Calculated properties

## Si(110), with one H on each top Si atom, etch step Br2(g) → Br (held as an anion, near the surface but with no covalent bond to it) + Br (on a further Si and its neighbour Si), with the surface's Si-Si parted (the first reaction of Br2 near the Si-Si chain bond of (*Si)(*SiH)2SiBr), 1.25 nm² cell
transition-state theory on r2SCAN+rVV10 results
remark: this method missed its lab check on barriers; a lower path may exist; another bond may react more easily
log10 of the rate of crossing the barrier in s⁻¹ (from the gas at 1 Torr, per free site, 25 °C): -6.5
log10 of the rate of crossing the barrier in s⁻¹ (from the gas at 1 Torr, per free site, 250 °C): -2.8
log10 of the rate of crossing the barrier in s⁻¹ (from the gas at 1 Torr, per free site, 600 °C): -0.7
log10 of the rate constant of crossing the barrier in s⁻¹ (from the adsorbed state, 25 °C): -1.2
log10 of the rate constant of crossing the barrier in s⁻¹ (from the adsorbed state, 250 °C): 4.6
log10 of the rate constant of crossing the barrier in s⁻¹ (from the adsorbed state, 600 °C): 7.6

## amorphous SiO2 with 4.1 OH per nm², reaction O-SiH2Me* + H2O → O-SiHMe(OH)* + H2 (co-reactant's ligand exchange; following O-H* + SiH3Me → O-SiH2Me* + H2; the grafted Si is bonded to one O of the surface), 1.45 nm² cell
transition-state theory on HSE06-D3(BJ)//r2SCAN+rVV10 with a ωB97M-V cluster correction results
remark: r2SCAN+rVV10 missed its lab check on barriers; one patch of a glass that a learned potential made
log10 of the rate of crossing the barrier in s⁻¹ (from the gas at 1 Torr, per free site, 100 °C): -10.3
log10 of the rate of crossing the barrier in s⁻¹ (from the gas at 1 Torr, per free site, 200 °C): -8.1
log10 of the rate of crossing the barrier in s⁻¹ (from the gas at 1 Torr, per free site, 300 °C): -6.7
log10 of the rate of crossing the barrier in s⁻¹ (from the gas at 1 Torr, per free site, 400 °C): -5.6
log10 of the rate constant of crossing the barrier in s⁻¹ (from the adsorbed state, 100 °C): -7.0
log10 of the rate constant of crossing the barrier in s⁻¹ (from the adsorbed state, 200 °C): -3.3

## H-terminated 4H-SiC(0001) (one H per surface Si atom), etch step (*C)3Si• + CH2F2(g) → (*C)3SiF + CH2F(g) (the dangling bond taking F from CH2F2), simulation cell of 0.98 nm²
transition-state theory on RPBE//r2SCAN+rVV10 results
remark: r2SCAN+rVV10 missed its lab check on barriers; on the hexagonally stacked one of this polytype's two terraces; semilocal DFT tends to lower or remove radicals' barriers
log10 of the rate of crossing the barrier in s⁻¹ (from the gas at 1 Torr, per free site, 25 °C): -12.4
log10 of the rate of crossing the barrier in s⁻¹ (from the gas at 1 Torr, per free site, 250 °C): -5.7
log10 of the rate of crossing the barrier in s⁻¹ (from the gas at 1 Torr, per free site, 600 °C): -1.9

## H:Si(001)-2×1, reaction GaCH3(g) + H* → GaH(CH3)* (insertion in a surface bond) at a surface Ge atom next to Ge, in-plane supercell area of 2.36 nm²
transition-state theory on r2SCAN+rVV10 results
remark: not checked against measurements
log10 of the rate of crossing the barrier in s⁻¹ (from the gas at 1 Torr, per free site, 400 °C): 2.2
log10 of the rate of crossing the barrier in s⁻¹ (from the gas at 1 Torr, per free site, 600 °C): 2.3
log10 of the rate of crossing the barrier in s⁻¹ (from the gas at 1 Torr, per free site, 800 °C): 2.5
log10 of the rate of crossing the barrier in s⁻¹ (from the gas at 1 Torr, per free site, 1000 °C): 2.6
log10 of the rate constant of crossing the barrier in s⁻¹ (from the adsorbed state, 400 °C): 7.3
log10 of the rate constant of crossing the barrier in s⁻¹ (from the adsorbed state, 600 °C): 8.4